Simulation summary

Q: What does rev-vdW-DF2//r2SCAN+rVV10 give for the removal of one surface atom as H2O(g) on hydroxylated α-cristobalite SiO2(101) (4.9 single silanols/nm²) after adsorption of 2.5 HF/nm² (1.63 nm² cell) (remark: not checked against measurements; an upper bound)?
A: The removal energy at the easiest site found, with any ligands taken from the surface is 0.78 eV.

Q: What does B2GP-PLYP-D3(BJ)//ωB97X-D3(BJ) give for the gas-phase dissociative ionization e⁻ + AlBr3(py) → AlBr2(py) + Br⁺ + 2 e⁻ (py: pyridine) (remark: not checked against measurements)?
A: The thermochemical onset at 0 K is 16.25 eV.

Task: estimate the r2SCAN+rVV10 result for a surface Ru atom (bonded to H, 6 Al and 4 Ru; level with the adsorbate-free surface's top heavy atom; one of 2 alike) beside reacted SiH2Cl2 (split into ClSi (on Ru), 2 × H (on Ru) and Cl (on Al and Ru)) on bare RuAl(110) (coverage 1.00 per nm²) (remark: other products may be lower).
Answer: length of the Ru–H bond 1.86 angstrom, smallest bond length d(Ru–Al) 2.54 angstrom, maximum Ru–Al bond length 2.60 angstrom, smallest bonded Ru–Ru distance 2.96 angstrom and longest Ru–Ru bond length 3.02 angstrom

Task: estimate the rev-vdW-DF2//r2SCAN+rVV10 result for the reaction RuO4 → RuO3* + O* on bare tetragonal W2N(001), of the β-Mo2N type (1.46 nm² cell) (remark: not checked against measurements; a structure isn't fully relaxed; its electronic state is in doubt; other bonds change too; the product is barely a minimum; the slab has a lower form).
Answer: energy change of reaction from isolated reactants to adsorbed products -9.09 eV

Q: What does scalar-relativistic CCSD(T) give for a two-atom system of uncharged Mg and Ag in free space (lowest electronic state found, head-on collision, by centre-of-mass energy) (remark: not checked against measurements)?
A: The minimum internuclear distance at a collision energy of 1 eV is 1.947 angstrom, the minimum internuclear distance at a collision energy of 3 eV is 1.774 angstrom, the minimum internuclear distance at a collision energy of 10 eV is 1.516 angstrom, the minimum internuclear distance at a collision energy of 30 eV is 1.264 angstrom, the minimum internuclear distance at a collision energy of 100 eV is 0.998 angstrom and the minimum internuclear distance at a collision energy of 300 eV is 0.748 angstrom.

Q: What does ωB97M-V//ωB97X-D3(BJ) give for the gas-phase reaction between WOCl4 and CH3 yielding WOCl3 and CH3Cl by abstraction (remark: this method missed its lab check on transition metals' reaction enthalpies; strong spin-orbit coupling is left out)?
A: The reaction enthalpy ΔHr (298 K) is -84.8 kJ mol⁻¹, the ΔG_rxn (100 °C, 1 bar) is -97.7 kJ mol⁻¹, the ΔG_rxn (200 °C, 1 bar) is -100.3 kJ mol⁻¹, the ΔG_rxn (300 °C, 1 bar) is -102.6 kJ mol⁻¹ and the ΔG_rxn (400 °C, 1 bar) is -104.6 kJ mol⁻¹.

Task: estimate the ωB97M-V//ωB97X-D3(BJ) result for the gas-phase ion-pair formation e⁻ + MoOClI → MoOCl⁺ + I⁻ + e⁻ (remark: not checked against measurements).
Answer: thermochemical onset at 0 K 8.32 eV

Task: estimate the HSE06 on r2SCAN geometries result for an O atom (neighbours Ga at 1.91 Å (which has 4 O), Zn at 2.00 Å (4 O), Zn at 2.08 Å (4 O), In at 2.31 Å (5 O); 2.37 Å from the defect) at interstitial H (charge 0; as H on metal; nearest metals Zn at 1.7 Å, Zn at 2.0 Å, In at 3.1 Å, Ga at 3.1 Å and Zn at 3.3 Å) in amorphous In-Ga-Zn oxide (In:Ga:Zn = 2:1:2) (remark: a learned potential made the glass; the structure isn't a minimum in HSE06; this form is never the stable one in HSE06).
Answer: A_iso(¹⁷O) -47.0 MHz, ¹⁷O hyperfine principal value (smallest in magnitude) -18.0 MHz, intermediate-magnitude ¹⁷O A-tensor principal component -18.0 MHz and ¹⁷O HFC tensor principal value of greatest magnitude -104 MHz

Task: estimate the r2SCAN+rVV10 result for HF-covered hydroxylated α-Al2O3(0001) (bridging OH 15.3 nm⁻², HF 4.4 nm⁻²) (1.37 nm² cell) (remark: a rebuilt layer, which a real surface needn't reach).
Answer: broken back-bond count per simulation cell 12

Q: What does r²SCAN give for an In atom (bonded to 5 O; to 6 O without the defect; 2.42 Å from the defect) at an O vacancy (charge +2; the missing O was bonded to 1 In, 1 Ga and 2 Zn; nearest metals Zn at 2.4 Å, In at 2.4 Å, Zn at 2.6 Å, Ga at 2.8 Å and Ga at 3.6 Å) in amorphous In-Ga-Zn oxide (In:Ga:Zn = 1:1:2) (remark: such values missed their lab check, which had only other elements; a learned potential made the glass; includes a lasting rearrangement of the glass)?
A: The quadrupole coupling constant C_Q of ¹¹⁵In is -339 MHz and the EFG asymmetry parameter η is 0.77.

Task: estimate the r2SCAN+rVV10 result for wurtzite AlN co-doped with Sr (4.17% of cation sites) and Ge (4.17% of cation sites) (stress-free, one quasi-random Al44Sr2Ge2N48 cell) (remark: this method missed its lab check).
Answer: electromechanical coupling coefficient k_t² 6.4 %

Q: What does rev-vdW-DF2 give for atomic H adsorbed on Ru/Si-terminated CsCl-type RuSi(110) (remark: this method missed its lab check)?
A: The energy of formation from H2(g) is -0.22 eV.